Computed values

Within r2SCAN, CdCu₂SeSnTe₃ (Ama2) is found to have an energy relative to the Cm ordering of 6.257 meV per atom.
Co4Pt3Ni3 (P3m1) was studied in r2SCAN+rVV10, where its formation energy equals 0.03 eV atom⁻¹.